Simulation summary

At the r²SCAN level, Mg3Mn3Se4Te2 (P3m1) (lattice fixed to that of Mg3Zn3Se4Te2) shows a min. optical phonon freq. at Γ (imag. as negative) of 21.11 1/cm.

At the GGA-PBEsol level, AgPb2Br5 (C2/c) (at 1 GPa) shows a min. optical phonon freq. at Γ (imag. as negative) of 21.01 1/cm, a mean high-frequency relative permittivity of 6.746 and an isotropically averaged refractive index n(λ → ∞) of 2.597.

At the r²SCAN level, V2FePd5 (I4/mmm) (lattice fixed to that of Co2FePd5) (remark: doubtful: the run may have ended in a false, metastable or unconverged electronic or spin state) shows a min. optical phonon freq. at Γ (imag. as negative) of 31.15 1/cm.

At the AM05 level, full-Heusler MnIr2Al shows a min. optical phonon freq. at Γ (imag. as negative) of 155.2 1/cm.